First-principles data

When the coincidence interface of B20 CoSi(001) with two sheets of graphene (matched at 4:15 surface cells, rotated by 15°, graphene strained by 0.8% and -3%) is calculated with r2SCAN+rVV10 (remark: not checked against measurements; an idealized interface; the interface was relaxed in a higher electronic state; its electronic or magnetic state is unsure), the W_sep for cleavage within the CoSi, interfacial CoSi layer left on the interface is 3.85 J/m^2.